First-principles data

[r2SCAN+rVV10] wurtzite GaN with Sr on 25% of the cation sites and Si on 25% of the cation sites, stress-free, one quasi-random Ga24Sr12Si12N48 cell, single domain (remark: this method missed its lab check): piezoelectric coefficient d31 = -1.5 pm/V, piezoelectric coefficient d15 = -3.6 pm/V
[DFT (r2SCAN)] Sc,V-codoped polar orthorhombic Hf0.5Zr0.5O2 (Pca2₁) with 9.38% Sc and 9.38% V on the cation sites, stress-free, one quasi-random Hf13Zr13Sc3V3O64 cell, single domain, axis 1 the long one and 3 along the polarization as counted from fluorite (remark: not checked against measurements; uncertain, as one strain is very soft): piezoelectric coefficient d31 = -4.4 pm/V, piezoelectric coefficient d32 = -0.9 pm/V, piezoelectric coefficient d15 = -12.7 pm/V, piezoelectric coefficient d24 = -0.4 pm/V